DFT (LDA) run on CdGeAsP (No. 24) finished: energy of mixing from CdGeP2 and CdGeAs2 in the I-42d structure = 5.580 meV/atom, highest zone-centre vibration of the computed cell = 356.6 cm⁻¹